Calculated properties

We ran PET-OMat-S (machine-learned potential) on W2Ta [Cmmm, No. 65] and found that its formation energy is -0.09 eV/atom.